Calculated properties

Compound & Space group & Case & Functional & Remark & Surface energy [J m-2] \\
\hline
silicon ditelluride & I-42d, tetragonal & (110) surface plane, thickness t = 6.7 Å & PBE & doubtful: it includes the strain energy of another functional's geometry & 0.4 \\
Li2Sr2CTe & Pmn21 & (100) surface, 6.2 Å film & LDA & doubtful: it includes the strain energy of another functional's geometry & 0.4 \\